The reaction SbH* → Sb* + H* (decomposition of an adsorbed fragment; the group's H moves to a surface Ge atom that is two bonds from its site) bridging the two atoms of one dimer (Ge and Ge) on otherwise unpassivated Ge(001)-(2×1) (2.56 nm² simulation cell) was studied in transition-state theory on r²SCAN+rVV10 (remark: this method missed its lab check on barriers), where its log10 k (k in s⁻¹) at 300 °C equals 6.4, its log10 k (k in s⁻¹) at 400 °C equals 7.4 and its log10 k (k in s⁻¹) at 500 °C equals 8.1.
InGaZnO4 (R3m) with Hf on 4% of the In sites (4.9×10²⁰ cm⁻³) (crystal with Ga and Zn in separate layers, periodic array of neutral dopants, at the undoped r2SCAN lattice, site symmetry 3m, no spin-orbit coupling) was studied in TASK on r²SCAN geometries (remark: not checked against measurements; another form is close in energy, and other methods may prefer it), where its band velocity at EF normalised to the undoped value after correction for band folding by the dopant array equals 0.99, its retained spectral weight (unfolded band, Fermi surface) equals 99 %, its contribution of hafnium orbitals to the band on the Fermi surface (FS) equals 0.4 % and its projection of the pristine host band onto the atom the dopant replaces, at the Fermi surface equals 1.1 %.
W incorporated on the Al sublattice in aluminum nitride AlN (total magnetic moment 3 μB for q = 0 and 4 μB for q = -1) was studied in HSE06 + one-dimensional multiphonon theory (remark: the spin is unsure; depends on where the coupling is taken; such values missed their lab check badly, and real capture can be far faster), where its direct multiphonon electron capture cross-section at 300 K, charge state 0 equals 5e-15 cm², its direct multiphonon electron capture cross-section at 150 K, charge state 0 equals 5.8e-15 cm², its direct multiphonon electron capture cross-section at 450 K, charge state 0 equals 4.9e-15 cm², its direct multiphonon rate coefficient for electron capture at T = 300 K into the defect with initial charge q = 0 equals 1.1e-07 cm³/s and its local Arrhenius activation energy of the electron-capture cross-section σn at about 300 K, trap charge 0 before capture equals 0.00 eV.
The reaction Si-O + HCl → Si-Cl + H-O of one molecule with one Si-O bond in Si44O66 model of amorphous SiOₓ with x = 1.5 (at one 1.63 Å bond picked as typical, with the attacked Si bonded to 3 O and 1 Si, and the leaving O to 2 Si at an angle of 146° to the bond, with the molecule beside it, before it reacts) was studied in r²SCAN+rVV10 (remark: the glass is a bond-switching model), where its QTAIM charge of the attacked Si center equals 2.46 e, its net Bader charge on the departing O equals -1.65 e, its Bader charge of the chlorine from the molecule equals -0.39 e and its Bader effective charge of the H atom that undergoes transfer equals 0.39 e.
Within LAK on r²SCAN geometries, an O vacancy (charge +1) in amorphous In-Ga oxide (In:Ga = 2:1) (remark: not checked against measurements; a learned potential made the glass; such forms are almost never the stable ones; most sites may ionize in a larger cell; some sites aren't minima in HSE06; some sites ionize in HSE06) is found to have a standard deviation of the full EPR spectrum due to In, Ga and H hyperfine coupling, averaged over 17 sites of 199.3 mT, a σ of the entire EPR pattern (In, Ga and H hfs), min of 17 sites of 66.5 mT, a SD of the complete ESR hyperfine pattern from In, Ga and H (maximum of 17 sites) of 437.5 mT and a 1σ spread of ΔB_rms for the full ESR pattern from In, Ga and H hyperfine splittings (17 sites) of 110.0 mT.
Within PBEsol on rescaled r²SCAN geometries, one additional O atom incorporated in an amorphous Ti47N33O20 matrix (individual cell, highest-lying saddle on the easiest path for long-range transport, Ti at 2.02, 2.02, 2.28 Å, zero-point vibrational energy omitted) (remark: not checked against measurements; a cell of the glass isn't fully settled; the settled glass's own saddles weren't calculated, which makes the barrier unsure; one hop may have a higher saddle; exchange with the host's own atoms wasn't searched, and may be easier; for H in metallic glasses such barriers are mostly above the measured ones; a learned potential made the glass) is found to have a permeation activation energy EP per atom relative to O2 gas in its triplet state of -2.23 eV.
An oxygen divacancy in alpha-quartz SiO2 (M_tot = 0 μ_B at q = 0, M_tot = 1 μ_B at q = -1, metastable state at q = 0) was studied in r²SCAN (remark: such barriers missed their lab check, and real ones can be far lower), where its classical electron capture barrier at charge 0 from the configuration coordinate diagram equals 0.07 eV.
The Mo interstitial in gallium nitride GaN (charge +1, spin 1/2, about C3v symmetry, nucleus: Ga with 4 N at 1.92 to 2.00 Å and 1 Mo at 2.69 Å, 2.69 Å from the atom with the most spin, mean of 3 alike) was studied in HSE06 (remark: the sign means little, as η is near 1), where its ⁶⁹Ga quadrupolar coupling constant CQ equals -15.2 MHz and its nuclear quadrupole coupling asymmetry η equals 0.93.
The etch step (*N)2(*NH)Si(NH2) + HF(g) + H2O(g) → (*N)(*NH)SiF(NH2) + *NH + H2O(g) (HF breaking the Si-N back bond (to *N), with H2O as the proton's relay) on NH2/NH-terminated β-Si3N4(0001) (6.0 and 6.0 nm⁻², respectively) (in-plane supercell area: 1.50 nm2) was studied in rev-vdW-DF2//r²SCAN+rVV10 (remark: r2SCAN+rVV10 missed its lab check on barriers), where its barrier height measured from the adsorbed state equals 2.29 eV, its apparent activation barrier relative to the separated reactants equals 0.94 eV and its Ea,rev (from the adsorbed products) equals 0.69 eV.
Within r²SCAN on PBEsol geometries, randomly distributed substitutional Lu on Si sites in orthorhombic lutetium silicide LuSi (Cmcm) (Si-site fraction 12%, overall site fraction 6.2/100) (remark: many defects may have changed form on relaxing; a cell changed shape, which a film might not allow) is found to have a rough proportion of the projected density of states (PDOS) at the Fermi energy due to lutetium of 90 % and a rough proportion of the projected density of states (PDOS) at the Fermi energy due to silicon of 10 %.
Within r²SCAN+rVV10, a C atom (in CH2O; bonded to 2 H and O, and to Rh of the surface) of the adsorbed product of the step OMe* → H2C=O* + H* (earlier: OMe is adsorbed alone) on adsorbate-free Rh (111) facet (coverage = 1.01/nm2) (remark: the product may have lower forms) is found to have a carbon–hydrogen bond length of 1.09 Å, a carbon–oxygen bond length of 1.38 Å, a carbon–rhodium bond distance to the surface of 2.06 Å and a height h above the top non-H atom of the adsorbate-free slab of 2.0 Å.
Within rev-vdW-DF2, an ordered monolayer of the phosphonic acid C11H25O4P (R-PO(OH)2 → RPO3H* + ½ H2, R = 11-hydroxyundecyl) on Al(111) (clean surface) (4.15 molecules per square nanometre, with 2 in the computational cell) (remark: not checked against measurements; a thicker slab binds a little more weakly) is found to have an average reaction energy per adsorbate (uncoated surface and gas as reference, negative = favourable) of -3.43 eV and an area-normalised energy of reaction between the uncoated substrate and the vapour (negative when exothermic) of -14.2 eV/nm².
Within DD-RSH-CAM, Mo incorporated on the Mg sublattice in cubic ordered Mg0.75Cd0.25Te (P-43m) (alloy with an ordered atomic arrangement) is found to have a max. stable charge state q of 2 e and a lowest stable net charge of -1 e.
Within RPBE on rescaled r²SCAN geometries, (10-10) cleavage through a layer of interstitial C in hexagonal tantalum nitride TaN (P-6m2) (WC-type structure, 2.95 C per nm² or 1 per 4 primitive surface cells, neutral cell, cleaved between planes 1.70 Å apart, N-terminated on one side and Ta-terminated on the other) (remark: not checked against measurements; may be of another magnetic state) is found to have a change in unrelaxed cleavage energy per C atom with respect to the pristine crystal of -2.79 eV, a maximum traction under rigid separation (estimated at the r2SCAN peak-traction opening) of 52.0 GPa and a relative change in maximum cleavage stress with respect to the pristine crystal, estimated at the separation where the r²SCAN traction peaks of -6.0 %.
Within HSE06 on r²SCAN geometries, an In atom (bonded to 5 O; 2.73 Å from the defect) at an O vacancy holding two H (charge +2; as one H on metal and a hydroxyl; the missing O was bonded to 2 In, 1 Ga and 1 Zn; nearest metals Zn at 2.0 Å, In at 2.2 Å, In at 2.3 Å, Ga at 2.5 Å and In at 3.4 Å) in non-crystalline In–Ga–Zn oxide with [In]:[Ga]:[Zn] = 1:2:1 (remark: such values missed their lab check, which had only other elements; a learned potential made the glass) is found to have a ¹¹⁵In quadrupolar coupling constant C_Q of 99 MHz.
Within PBEsol, titanium on Al sites in the NiAl(110) / Ta-terminated WC-type TaN(0001) coincidence interface (one solute per 1.51 nm² of interface, lattice-matched at 13:20 surface cells with a 16.1° twist, mismatch strain of 1.5% and -0.6% taken up by TaN) (remark: not checked against measurements; an idealized interface, with no sites tried inside the TaN) is found to have a ΔE_seg for the lowest-energy segregation site, bulk NiAl substitutional reference (negative = attractive) of -0.15 eV.
Within PBEsol ΔSCF on r²SCAN+rVV10 geometries, a Ti atom (in C9H24N3Ti; bonded to 3 N, and to O of the surface) of the adsorbed product of the step O-H* + Ti(NEtMe)4 → O-Ti(NEtMe)3* + HNEtMe on hydroxylated anatase TiO2(001) surface (4.7 terminal OH/nm²) (coverage = 0.78/nm2) (remark: not checked against measurements; the real surface's full reconstruction is left out; the product may have lower forms; less sure for a transition metal in a compound) is found to have a core-level Ti 2p3/2 binding-energy shift (relative to Ti bonded to 4 N in gaseous Ti(NEtMe)4) of 0.40 eV.
Within optB88-vdW//rev-vdW-DF2, the reaction Ru(C6H6)(chd)* → Ru(cyclo[CCHCHCHCHCH])(chd)* + H* on Al-terminated RuAl(100) precovered with 1.2 chd per nm² (1.61 nm² cell, chd: 1,3-cyclohexadiene) (remark: the same calculation in rev-vdW-DF2 missed its lab check on clean surfaces' barriers; the barrier may be too low, as DFT didn't follow the whole path; any barrier to entering the layer is left out) is found to have an Ea,app (from the gas-phase reactant) of -0.25 eV.
gaseous Sc(NMe2)(OH) (name: (dimethylamido)(hydroxo)scandium) was studied in ωB97M-V//ωB97X-D3(BJ) (remark: not checked against measurements), where its adiabatic IP equals 5.52 eV.
Within optB88-vdW//rev-vdW-DF2, Co(CH2CHCH2)(CO)3* + H* → Co(CO)3* + CH3CHCH2* at the Si-terminated (111) facet of CoSi2 with 8.1 H per nm² already preadsorbed (periodic surface cell of 1.49 square nanometres) (remark: the same calculation in rev-vdW-DF2 missed its lab check on clean surfaces' barriers; the layer has a lower arrangement that the search missed; the barrier may be far too high, as the path may not begin at the reactant's lowest pose; the clean surface's value is doubtful; only an estimate, as no saddle converged; it binds differently on the clean surface; the clean surface's cell may differ in width) is found to have a transition-state energy relative to that on the clean surface, both referenced to the gas phase of 0.11 eV.
Within RPBE at r²SCAN's lattice, B incorporated on the Si sublattice complexed with B incorporated on the Si sublattice in 3C-SiC (F-43m) (3C polytype, charge state 0, point group Cs) is found to have a shortest B–C bond length at the defect of 1.610 Å and a mean bond length d_B–C over 3 bonds of the defect B whose shortest bond to C is the longer of the two of 1.637 Å.
initially bare C-type (bixbyite) Y2O3(111) after 2-for-1 substitution of Br for O at 0.5 O sites per square nanometer (in-plane supercell area: 1.94 nm2) was studied in RPBE//r²SCAN+rVV10, where its ΔV_vac relative to the unmodified surface, referenced to the bulk-like potential in the slab interior equals 0.38 eV.
F on O's site in amorphous In-Ga-Zn oxide (In:Ga:Zn = 3:1:1) (at an O site originally bonded to In at 2.10 Å, In at 2.18 Å, In at 2.23 Å, In at 2.40 Å) was studied in DD-PBE0 (remark: a learned potential made the glass; not checked against measurements; one site in one model; includes a lasting rearrangement of the glass), where its Fermi level, counted upwards from the conduction band minimum, at which the ion takes two electrons and parts into a neutral O vacancy and a distant ion (charge +1) equals 0.61 eV.
the reaction Hf(MeCp)2(NH)* → Hf(MeCp)2N* + H* on Hf/N-terminated HfN(100) was studied in rev-vdW-DF2 (remark: this method puts whole depositions too far uphill; an adsorbate's ring lies on the surface, and has nearly left its metal), where its reaction energy relative to isolated adsorbed species, without coadsorbate interactions equals 0.28 eV.
Within r²SCAN-D4/SMD//B3LYP-D4, the Ti-N bond-breaking reaction in wet etching of an oxidized titanium nitride surface (modeled as the cluster TiF3-NHTi(OH)3) by aqueous HF2⁻ (1 M etchant, 3 more waters treated explicitly, bond from the metal to the incoming group forms first) (remark: this method missed its lab check; the metal has fewer neighbors than in many solids, so may react far more easily than its film; the metal may hold too few waters; ωB97M-V's barriers on metals are below measured ones; forms with a further bridge, which can be much lower, were left out) is found to have a ΔG‡ at 25 °C (maximum rise in G from the reactants or any prior minimum) of 39.4 kJ/mol and a log10 of the per-bond transition state theory rate in s⁻¹ at 25 °C in 1 M etchant of 5.9.
Mg on Zr's site next to Ti on Zr's site in monoclinic ZrO2 (P21/c) (charge -1, spin 1/2, about C1 symmetry, nucleus: Ti with 7 O at 1.78 to 2.51 Å, part of the defect, 4.22 Å from the atom with the most spin) was studied in HSE06 (remark: transition-metal guests' couplings missed their lab check; this charge is never the stable one), where its principal value of A(⁴⁷Ti) with the smallest magnitude equals 0.02 MHz, its ⁴⁷Ti principal hyperfine coupling constant (intermediate in magnitude) equals 0.05 MHz, its largest-magnitude principal value of the ⁴⁷Ti hyperfine tensor equals -0.12 MHz and its core-polarization contribution to the ⁴⁷Ti isotropic hyperfine coupling equals -0.03 MHz.
Within HSE06, Cr incorporated on the Al sublattice in α-Al2O3 (charge +1, spin 1, about C1 symmetry, nucleus: Al with 6 O at 1.85 to 1.96 Å, 3.27 Å from the atom with the most spin) is found to have an aluminum-27 nuclear quadrupole coupling eQV_zz/h of -1.82 MHz, a nuclear quadrupole coupling asymmetry η of 0.77, a N↑ − N↓ in the atom's Voronoi cell of 0.003 electrons, a net s-electron spin within the atom's projector augmented-wave sphere of 0.001 electrons, an integrated p spin density inside the atomic PAW sphere of 0.002 electrons and an atomic d spin population ρd (PAW sphere) of 0.001 electrons.
The reaction P-O + HBr → P-Br + H-O of one molecule with one P-O bond in Si32P4O74 model of phosphosilicate glass with one phosphorus atom per eight silicon atoms (prior to reaction, with the molecule alongside one representative 1.55 Å bond between the attacked P, bound to 4 O, and the leaving O, bridging 1 P and 1 Si at 152°) was studied in r²SCAN+rVV10 (remark: the glass is a bond-switching model), where its QTAIM charge of the attacked P center equals 3.78 e, its net Bader charge on the departing O equals -1.61 e, its Bader charge of the bromine from the molecule equals -0.55 e and its Bader effective charge of the H atom that undergoes transfer equals 0.49 e.
Within RPBE, Ru replacing Al at the coincidence interface of RuAl(110) with O-terminated α-quartz SiO2(0001) (SiO2 strained 1.1% and -1% to fit a 10:6 surface-cell match at 0°, antisite density one per 1.26 nm²) (remark: the same calculation in r2SCAN missed its lab check; an idealized interface, with no sites tried inside the SiO2; the partner has distorted; the host has moments that may be an artifact; the interface was relaxed in a higher electronic state; the conductor would break within itself first; the fracture surfaces are metastable; the bare oxygen-rich face may have a lower form) is found to have a Rice–Wang ΔW per antisite atom segregated to the RuAl fracture surface (negative if embrittling) of -0.48 eV.
The etch step H2O2(g) → H2O (near the surface, with no covalent bond to it) + O (on the site's neighbour Si and a further Si), with the surface's Si-Si parted (the first reaction of H2O2 near the Si-Si back bond of (*Si)2(*SiH)SiH; biaxially strained by +2%) on Si(100)-(2×1), with one H on each dimer atom (1.23 nm² cell) was studied in HSE06-D3(BJ)//r²SCAN+rVV10 with a ωB97M-V cluster correction (remark: r2SCAN+rVV10 missed its lab check on barriers; another bond may react more easily), where its barrier height ΔE‡ above the adsorbed pre-reaction complex equals 1.33 eV, its transition state energy ETS referenced to the free reactants equals 1.06 eV, its backward barrier equals 6.30 eV and its overall forward barrier (maximum energy rise between any two states in reaction order) equals 1.33 eV.
Within r²SCAN+rVV10, the ligand transfer F* + SiHCl3 → Cl* + SiHFCl2, which hands Cl to a top Zn atom (originally bonded to 4 F and 1 O) on (10-10) surface of fluorinated wurtzite-type ZnO, 11.9 F atoms/nm² (in-plane supercell area: 1.34 nm2) (remark: not checked against measurements; the surface is metastable, as it has a lower form) is found to have an energy of the deepest well located, relative to the separated reactants of -1.67 eV.
Rh incorporated on the Hf sublattice in monoclinic HfO2 (P2_1/c) (charge 0, spin 1/2, about C1 symmetry, nucleus: Rh with 6 O at 1.91 to 2.17 Å, part of the defect and with the most spin) was studied in HSE06 (remark: transition-metal guests' couplings missed their lab check; the orbital term is left out, and may be large), where its ¹⁰³Rh principal hyperfine coupling of smallest magnitude equals 0.54 MHz, its intermediate-magnitude principal value of the ¹⁰³Rh hyperfine tensor equals 35.5 MHz, its ¹⁰³Rh principal hyperfine coupling of largest magnitude equals 81.9 MHz and its core-polarization part of the isotropic ¹⁰³Rh hyperfine coupling equals 15.3 MHz.